Crystal & Space group & Theory & n (λ = 589 nm, E at 14° to a) & b-axis refractive index at 589 nm & n(589 nm) at 29° from c \\
\hline
C₁₄H₁₂BrNO₄ & C2 & r2SCAN+rVV10 shifted to the HSE06 gap & 1.58 & 1.87 & 1.92 \\